Calculated properties

Formula; Symmetry; Case; Method; Result
ordered Zr0.2Ti0.8N; R-3m, No. 166; biaxial ε∥ = +0.8%, (10-10) plane; DFT (PBE); ε⊥ (normal to the (10-10) plane) -0.518 %
PbCdF4; P4/mmm, No. 123; -1.5% [110] uniaxial strain; DFT (PBE); "energy relative to the unstrained structure 1.261 meV atom⁻¹; uniaxial tensile stress (negative in compression) -1.432 GPa"